Simulation summary

When NbMoGe2Si2 (No. 22) (uniaxial [100] strain of -0.75%) is calculated with r2SCAN meta-GGA, the d_max from Si to its first coordination shell is 3.288 angstrom and the average transverse strain is 0.190 %.

When HfNb2CN2 (No. 164) is calculated with MACE-MPA-0 (machine-learned potential), the G_Hill is 122.1 GPa, the E_Hill is 317.9 GPa, the elastic constant C11 is 420.9 GPa, the elastic constant C12 is 185.8 GPa, the elastic constant C13 is 202.7 GPa and the elastic constant C33 is 387.0 GPa.

We ran DFT (PBE) on Sr2Ti2O3Se3 (No. 65) (under 4.5 GPa pressure) and found that its cell parameter a is 7.524 angstrom, its unit-cell parameter b is 9.320 angstrom, its unit-cell edge length c is 5.102 angstrom, its density is 5.160 g/cm³, its average nearest-neighbor distance ⟨dNN⟩ is 2.336 angstrom and its distance from oxygen to the closest atom in its first coordination shell is 1.922 angstrom.

We ran r2SCAN+D3(BJ) on hcp Ru and found that its density of electronic states g(E) within roughly 0.2 eV on either side of the Fermi level is 0.750 states/eV per atom and its mean magnitude of the group velocity on the Fermi surface is 7.324 10⁵ m/s.